Task: estimate the HSE06 result for Hf2MoSiC4 (space group P3m1) (P3m1 order with 30% unlike pairs) (remark: doubtful: it includes the strain energy of another functional's geometry).
Answer: total energy minus that of the P3m1 configuration in which 40% of pairs are unlike 10.33 meV/atom